DFT results

| compound | symmetry | system | functional | remark | result | expt. |
|---|---|---|---|---|---|---|
| zinc-blende BP | F-43m | Sb on B's site, charge +1, 1 unpaired electron, no free-carrier scattering, 1e20 defects/cm³, 300 K, relaxation-time approximation | r2SCAN + T-matrix and Boltzmann transport | this method missed its lab check on dopants that give free carriers; leaves out scattering by the defect's spin or reorientation | phonon frequency at 50% thermal conductivity accumulation 6.0 THz; phonon mean free path (MFP) at which cumulative κ reaches 50% of the total 95 nm | - |
| clean tungsten (110) surface | - | reaction SiH3(NSi2H6) → SiH2(NSi2H6)* + H* at a full inhibitor layer of (dimethylamino)trimethylsilane (bound by SiMe3(NMe2) → SiC5H14N* + ½ H2; 2.0 per nm²), less one molecule per cell,, at a gas pressure of 10 Pa, in a 1.48 nm² simulation cell | transition-state theory on rev-vdW-DF2//r2SCAN+rVV10 | not checked against measurements; with estimated vibrations | log10 k_fwd (k_fwd in s⁻¹, adsorbed reactant) at 250 °C 12.7 | - |
| gaseous AlCl3(NMe3)⁺ | - | doublet, in loosely held pieces, cation of: trichloro(trimethylamine)aluminium | ωB97X-D3(BJ) | - | zero-point energy 3.407 eV | - |
| ligand dissociation Al(CH₃CH(CH₂)CH₃)2Cl(ad) → Al(CH₃CH(CH₂)CH₃)Cl(ad) + CH₃CH(CH₂)CH₃(ad) on Al₃Ti(110) (Al-terminated) | - | - | harmonic transition-state theory on r2SCAN+rVV10//rev-vdW-DF2 | the same calculation in rev-vdW-DF2 missed its lab check on barriers; the saddle has no imaginary mode on a rigid slab | log10(k_1/s⁻¹), forward step, T = 200 °C 10.6; log10(k_1/s⁻¹), forward step, T = 300 °C 10.9; log10(k_1/s⁻¹), forward step, T = 400 °C 11.1; base-10 logarithm of the per-site reverse rate constant in s⁻¹ at 300 °C and unit coverages 9.1; log10 of the reaction probability per incident gas molecule at 300 °C 0.0 | - |
| bulk non-polar orthorhombic (Pbcn) HfO2 | - | - | one-shot HSE06 on r2SCAN+rVV10 orbitals and geometries | not checked against measurements | total energy relative to the bulk m-phase (P21/c) 65.4 meV per cation | - |
| monoclinic (P21/c) HfO2 with Ti on 37.5% of the cation sites | - | stress-free, one quasi-random Hf20Ti12O64 cell | r2SCAN+rVV10 | not checked against measurements | smallest of the three pseudocubic lattice parameters 4.984 Å; intermediate-length cell edge in the pseudocubic setting 5.066 Å; largest pseudocubic lattice parameter 5.202 Å | - |
| surface-fluorinated α-Al₂O₃(0001), 10.2 F nm⁻² | - | reaction Al* + 3 F* + 3 HCOOH(g) → Al vacancy + Al(HCOO)3(g) + 3 HF(g) at a top Al atom (originally bonded to 3 F and 3 O), rebuilt surface, 1.37 nm² simulation cell | r2SCAN+rVV10 | this method missed its lab check on which materials etch; the starting site has a lower form; the surface has many rebuilt forms, and lower ones may exist | ΔE_overall per atom removed 4.52 eV | - |
| amorphous In-W-Zn oxide (In:W:Zn = 3:1:2) | - | - | HSE | a learned potential made the glass; not checked against measurements | In weight in the lowest unoccupied state 32 %; W weight in the lowest unoccupied state 3 %; Zn weight in the lowest unoccupied state 12 %; O weight in the lowest unoccupied state 53 % | - |
| Si_2O≡Si dangling bond near the Si(001)/SiO₂ interface | - | 1.2 Å into the Si from interface 1, total charge +1, reaction: Si-H → bare Si + H in a nearby bond | HSE | one path at one site in one model; this method missed its lab check | energy of the transition state relative to the neutral passivated site alone and a hole at the valence edge of Si 2.53 eV; energy of the final state relative to the neutral passivated site alone and a hole at the valence edge of Si 2.06 eV | - |
| LaGeI | P3̄m1, No. 164 | DFT-r2SCAN optimised crystal structure | LAK | without dispersion, so weakly bound layers or chains may lie too far apart | ⟨v_F⟩ 5.76 ×10⁵ m/s | - |
| W at the Σ5 symmetric tilt grain boundary with [001] tilt axis and (310) GB plane in bcc Mo | - | substitutional at the most compressed Mo site, one solute per 0.78 nm² | r²SCAN | this method missed its lab check | segregation energy relative to a substitutional site in bulk Mo (negative = favorable segregation) 0.02 eV | - |
| the aqueous cleavage of the Si-O bond of Si(OSiH3)2(OH)-OSiH3 (a cluster model of SiO2) by water (helped by H2PO4⁻) | - | 3 further explicit waters, etchant at 1 mol/L, associative path | ωB97M-V/SMD//B3LYP-D4 | this method missed its lab check | electronic part (gas phase) of the Gibbs activation barrier at 25 °C -51.8 kJ/mol; continuum solvation term of the activation Gibbs energy ΔG‡ at 25 °C 39.8 kJ/mol; ZPE contribution to ΔG‡ at 25 °C 10.0 kJ/mol; ΔH_therm contribution to ΔG‡(25 °C) -2.2 kJ/mol; entropic barrier −TΔS‡ at 25 °C 62.9 kJ/mol | - |
| OH-terminated amorphous SiO₂ (4.1 OH nm⁻²) | - | tetrakis(dimethylamido)hafnium adsorbed on a full inhibitor layer of bis(dimethylamino)dimethylsilane (bound by SiMe2(NMe2)2 + H* → SiC4H12N* + C2H7N; 2.1 per nm²), less one molecule per cell,, 1.45 nm² supercell | r2SCAN+rVV10 | not checked against measurements; one patch of a glass that a learned potential made; the reference layer relaxed to a lower form; the slab has a lower form | molecular adsorption energy (negative if bound) -0.76 eV | - |
| N occupying the oxygen site in underdense a-InGaZnO₄ (ρ = 4.75 g cm⁻³) | - | original local environment of the O site: 1 Ga at 1.88 Å, 1 Zn at 2.01 Å, 2 In at 2.26 and 2.45 Å | HISS | a learned potential made the glass; not checked against measurements, and a related check on crystals missed; one site in one model | E_CBM - E(+/-) 0.99 eV; E(+/-) - E_VBM 2.41 eV | - |
| Co | Fm3̄m, No. 225 | F at a vacancy trap site, FM order, 9 Co around F, vacancy creation included, F from HF decomposition with H₂ evolution | PBEsol on rescaled RPBE geometries | not checked against measurements | solution energy without ZPE correction 3.66 eV; E_sol incl. RPBE ZPE 3.57 eV | - |
| *CH₂CCHC → *CHCCHC + *H over Ni(111) | - | - | rev-vdW-DF2 | this method missed its lab check | forward activation barrier from the adsorbed reactant 0.58 eV | - |
| AlAs | F4̄3m, No. 216 | tensile axis ∥ [111], all other σ_ij = 0 | GGA-PBEsol | the same calculation in r2SCAN missed its lab check | theoretical tensile strength, taken at the first true-stress peak 14.5 GPa | - |
| GaAs | F4̄3m, No. 216 | (112) antiphase boundary, translation state displaced in-plane from the ideal structure, arithmetic mean of two crystallographically distinct boundaries | r²SCAN | not checked against measurements; the two boundaries charge each other, so it depends on their spacing | planar fault energy 692 mJ/m² | - |
| AbA-BcB-AbA-BcB-AbA-BcB-stacked 6-layer WSe₂ | - | site letters run upward through the stack, cations lowercase and anions uppercase | r2SCAN+rVV10 | not checked against measurements | CBM weight on layer 5 from the bottom 20 %; CBM weight on layer 6 from the bottom 6 % | - |
| neutral H atom interacting with a neutral Rh atom in vacuum | - | lowest electronic state found, classical scattering, repulsive part of the potential, H projectile on a stationary Rh target, lab-frame energy | scalar-relativistic r2SCAN | not checked against measurements | stopping cross section due to elastic nuclear collisions at 101 eV 2.00 eV Å²; stopping cross section due to elastic nuclear collisions at 303 eV 2.97 eV Å²; stopping cross section due to elastic nuclear collisions at 1010 eV 3.53 eV Å²; stopping cross section due to elastic nuclear collisions at 3029 eV 3.36 eV Å² | - |
| H interstitial in amorphous In-Ga-O (In:Ga = 1:1) | - | simulation cell of 180 atoms, sample ID 1 | DD-PBE0 + transition-state theory with r2SCAN prefactors | a learned potential made the glass; the activation energy is too high, to judge by measurements | activation energy of the defect diffusion coefficient, charge +1, 100–400 °C 1.41 eV; common logarithm of the pre-exponential diffusion constant D₀ in cm² s⁻¹, charge state +1, 100 to 400 °C -1.5 | - |
| CoSi | P213 | (301) surface, outer planes as cut: Si/Si/Co/Co at depths of 0.0/0.1/0.4/0.6 Å | rev-vdW-DF2 | not checked against measurements | E_vac − E_F 4.8 eV | CoSi (P213): work function = 4.87 eV (polycrystal) |
| HCO + F channel of gas-phase HCOF dissociation | - | - | ωB97M-V//ωB97X-D3(BJ) | not checked against measurements | bond dissociation energy (BDE) at 0 K 5.16 eV | - |
| ZrSi₂ | Cmcm, No. 63 | Zr_Si center, Si site, Wyckoff 4c, nearest neighbor Si, d_NN = 2.60 Å | RPBE + dilute-defect thermodynamics | not checked against measurements | effective defect formation energy in the stoichiometric compound at low temperature 4.47 eV | - |